DFT results

Task: estimate the transition-state theory on rev-vdW-DF2//r2SCAN+rVV10 result for the reaction O-H* + InMe3 → O-InMe2* + CH4 (InMe3 = trimethylindium) at a full inhibitor layer of aniline (bound by aniline + OH* → C6H6N* + H2O; 4.2 per nm²) on amorphous HfO2 with 6.7 OH per nm² (1.19 nm² cell, gas at 10 Pa) (remark: not checked against measurements; one patch of a glass that a learned potential made; with estimated vibrations).
Answer: log10 of the net rate per site in s⁻¹, ignoring competing reactions (150 °C) -14.7, log10 of the net rate per site in s⁻¹, ignoring competing reactions (250 °C) -12.5 and log10 of the net rate per site in s⁻¹, ignoring competing reactions (350 °C) -11.0

Task: estimate the r2SCAN+rVV10 result for the reaction C2F3O2* → C2F3O* + O* at a full inhibitor layer of CF3COOH (bound by CF3COOH → C2O2F3* + ½ H2; 5.6 per nm²) on TiN(100) (clean surface) (supercell area of 1.78 nm²).
Answer: C-O distance at the transition state (a bond that the reaction breaks) 2.03 Å and lower bound on the transition state's imaginary frequency 185 cm-1

Task: estimate the transition-state theory on optB88-vdW//r2SCAN+rVV10 result for the reaction O-H* + Ru(EtCp)2 → O-Ru(EtCp)* + EtCpH (Ru(EtCp)2 = bis(ethylcyclopentadienyl)ruthenium) at a full inhibitor layer of pivalic acid (bound by tBuCOOH + OH* → C5H9O2* + H2O; 2.8 per nm²), less one molecule per cell, on amorphous SiO2 with 4.1 OH per nm² (1.45 nm² cell, gas at 10 Pa) (remark: not checked against measurements; an unconfirmed saddle; one patch of a glass that a learned potential made; the slab has a lower form; with estimated vibrations).
Answer: log10 of the reaction probability per collision (250 °C) -15.2

Task: estimate the transition-state theory on rev-vdW-DF2//r2SCAN+rVV10 result for the reaction SiH3(NSi2H6) → SiH3* + NSi2H6* at a full inhibitor layer of butanethiol (bound by BuSH → C4H9S* + ½ H2; 6.1 per nm²), less one molecule per cell, on clean W(110) (1.48 nm² supercell, gas pressure 10 Pa) (remark: not checked against measurements; from a constrained structure, not a true saddle; its electronic state is in doubt; other bonds change too; the inhibitors move aside, over an unknown barrier; the reference layer relaxed to a lower form; the top may be a constrained point on the way into the layer; with estimated vibrations).
Answer: log10 of the rate constant of the reaction from the adsorbed state in s⁻¹ (250 °C) 3.1

Task: estimate the optB88-vdW//r2SCAN+rVV10 result for the reaction [C2H5O]* + Ru(EtCp)(dmpd) → dmpd* + [C2H5O]Ru(EtCp) (Ru(EtCp)(dmpd) = (2,4-dimethylpentadienyl)(ethylcyclopentadienyl)ruthenium) at a full inhibitor layer of ethanol (bound by EtOH → C2H5O* + ½ H2; 5.7 per nm²) on clean Ru(0001) (supercell area of 1.57 nm²) (remark: not checked against measurements; a higher saddle may lie on the way; an inhibitor lifts off the surface, over an unknown barrier; from a constrained structure, not a true saddle).
Answer: transition-state energy (relative to the separated reactants) 2.00 eV and activation barrier (from the adsorbed state) 2.77 eV